Simulation summary

With DFT-r2SCAN, we obtain for the (2 1 1) facet of ErGa$_{3}$ (space group #221) a work function Φ of 3.9 eV. Calculations on the (3 1 0) facet of Mg$_{4}$Ti$_{5}$N$_{9}$ (space group #12) with DFT-r2SCAN yield a work function Φ of 3.1 eV. With DFT-r2SCAN, we obtain for the (1 1 0) facet of FeZn (space group #123) a work function Φ of 4.4 eV. Calculations on the (0 1 1) facet of Hf$_{2}$Si$_{3}$ (space group #59) with r2SCAN+rVV10 yield a work function Φ of 4.4 eV. With DFT-r2SCAN, we obtain for the (01$\bar{1}$2) facet of Mn$_{2}$Ru$_{4}$N (space group #164) a work function Φ of 4.6 eV. Calculations on the (3 1 0) facet of EuDy$_{2}$Ta$_{2}$WN$_{6}$ (space group #63) with DFT-r2SCAN yield a work function Φ of 3.2 eV. Calculations on the (221) surface of AuO2 (space group P42/mnm) with DFT-r2SCAN yield a work function Φ of 7.1 eV. With DFT-r2SCAN, we obtain for the (3 1 1) facet of LuC (space group #225) a work function Φ of 3.0 eV.